{"compound": "KGdThTe6", "space_group": "Imm2", "method": "DFT-r2SCAN", "strain at the best simple match to Ge(001) [%]": 12.3}